potassium uranium neptunium sulfide K2U2NpS6 (#12); HSE06; theoretical minimum vertical gap between the valence and conduction bands 0.55 eV